Calculated properties

crystal	symmetry	system	theory	remark	E_f [eV per atom]
PtBiSe	Pmn2₁	-	WC	doubtful: it includes the strain energy of another functional's geometry	-0.26
Co₃Pt₂Ni₃	R-3m	-	MACE-MPA-0 (machine-learned potential)	-	0.06
ScPdGa	P6₃/mmc	-	SevenNet-l3i5 (machine-learned potential)	-	-0.83
Na₂Li₂MoO₄	C2/m	-	HSE06	doubtful: it includes the strain energy of another functional's geometry	-1.82
NiPtAgCuAl₄	Pmm2	-	SevenNet-l3i5 (machine-learned potential)	-	-0.39
VAlF₅	Immm	-	LAK	doubtful: it includes the strain energy of another functional's geometry	-3.64
IrSnSe₄	P2/m	-	HSE06+D3(BJ)	-	-0.45
ScCo3B2	P6/mmm	-	PBEsol	-	-0.61
Hf3W2Se9Te	P3m1	-	HSE06	doubtful: it includes the strain energy of another functional's geometry	-0.92
Fe₅Ni₆Ge	Immm	-	PBEsol	-	-0.11
Cu₄Ge₂Se₃S₃	Pmm2	Pmm2-type order, 50% pairs of dissimilar atoms	r²SCAN	-	-0.28
Nd2Ru2Al2C	C2/m	-	PBEsol	-	-0.41